First-principles data

Crystal	Case	Method	Remark	Result
a-In–Ga–Zn–O with cation ratio In:Ga:Zn = 2:1:3	O atom (bonded to 1 In, 1 Ga and 3 Zn at 1.90 to 2.50 Å), defect-free, quenched sample 4	r²SCAN with semicore states	such values missed their lab check; a learned potential made the glass	quadrupole coupling C_Q of ¹⁷O 3.41 MHz
amorphous In-Zn oxide (In:Zn = 1:5)	O atom (of a hydroxyl; neighbours Zn at 2.03 Å (which has 4 O), Zn at 2.13 Å (5 O), In at 2.19 Å (5 O); H at 1.011 Å; 1.01 Å from the defect) at interstitial H (charge -1; as a hydroxyl; nearest metals Zn at 2.5 Å, Zn at 2.6 Å, Zn at 2.6 Å, Zn at 2.7 Å and In at 2.7 Å)	r²SCAN	such values missed their lab check; a learned potential made the glass; it may ionize in a larger cell; metals trap two of the electrons, and in HSE06 such forms are almost never as stable as charge +1; includes a lasting rearrangement of the glass	quadrupole coupling C_Q of ¹⁷O -3.80 MHz; field-gradient asymmetry η 0.72
a-In–Ga–Zn–O with cation ratio In:Ga:Zn = 4:1:1	O atom (bonded to 2 In and 1 Ga at 1.85 to 2.49 Å), defect-free, quenched sample 7	r²SCAN with semicore states	such values missed their lab check; a learned potential made the glass	quadrupole coupling C_Q of ¹⁷O 4.18 MHz
a-In–Ga–Zn–O with cation ratio In:Ga:Zn = 2:3:1	O atom (bonded to 3 Ga and 1 Zn at 1.87 to 2.50 Å), defect-free, quenched sample 4	LAK on r²SCAN geometries	such values missed their lab check; a learned potential made the glass	quadrupole coupling C_Q of ¹⁷O 4.29 MHz